{"formula": "CH3CH(CH2)CH3 elimination from surface-bound Al(CH3CH(CH2)CH3)2(CH2CHCH2), giving adsorbed Al(CH3CH(CH2)CH3)(CH2CHCH2) and adsorbed CH3CH(CH2)CH3, on NiAl(100) with Al termination", "xc": "r²SCAN+rVV10//rev-vdW-DF2", "remark": "this method puts whole depositions too far uphill", "ΔrE for separately adsorbed species [eV]": -0.57}
{"formula": "the reaction CH3OH* + Br* → CH3O* + HBr* on W(110)", "xc": "RPBE//rev-vdW-DF2", "remark": "not checked against measurements", "ΔrE for separately adsorbed species [eV]": 1.12}
{"formula": "CHCHCHCHCHCH* dissociation to CHCHCHCHCHC* + H* at the (111) surface of platinum", "xc": "r²SCAN+rVV10//rev-vdW-DF2", "remark": "not checked against measurements", "ΔrE for separately adsorbed species [eV]": -0.19}
{"formula": "splitting of surface-bound SiH into adsorbed hydrogen and silicon atoms on Ir(100)", "xc": "optB88-vdW//rev-vdW-DF2", "remark": "not checked against measurements", "ΔrE for separately adsorbed species [eV]": -0.09}
{"formula": "SiHI2(ads) → SiI2(ads) + H(ads) on Mo3Si(110) (Si termination, F precoverage 14.8 nm⁻²)", "case": "lateral cell area: 1.35 nm²", "xc": "rev-vdW-DF2", "remark": "not checked against measurements; the surface itself rearranges; the layer rearranges into a higher form than its reference, and a lower one may exist; the layer rearranges into a lower form than its reference; the layer has a lower arrangement that the search missed; may include a further rebuilding of the surface", "ΔrE for separately adsorbed species [eV]": -0.44}
{"formula": "H2* → 2 H* on CH2CHCHCH2-precovered Mo(110) (1.8 CH2CHCHCH2/nm²)", "case": "lateral cell area: 1.12 nm²", "xc": "optB88-vdW//rev-vdW-DF2", "remark": "not checked against measurements; the layer has a lower arrangement that the search missed", "ΔrE for separately adsorbed species [eV]": -1.11}
{"formula": "CH2NH2* → CHNH2* + H*, Al/Cu-terminated η2-CuAl(001), axes b < c < a", "xc": "rev-vdW-DF2", "remark": "not checked against measurements", "ΔrE for separately adsorbed species [eV]": 0.85}
{"formula": "amorphous phase of LaAlO3", "case": "reaction Al-O + H2O → Al-OH + H-O of one molecule with one Al-O bond, at one 1.76 Å bond picked for a low transition state and for a low product, with the attacked Al bonded to 4 O, and the leaving O to 2 Al and 1 La at angles of 95° and 121° to the bond", "xc": "r²SCAN on r²SCAN+rVV10 geometries", "remark": "the same calculation in r2SCAN+rVV10 missed its lab check on reaction energies; a learned potential made the glass; other bonds change too; the search is unsure in glasses with a metal; the attacked bond doesn't fully break; the energy may include a settling of the glass", "energy of the product minus that of the free molecule plus the empty glass [eV]": -1.41}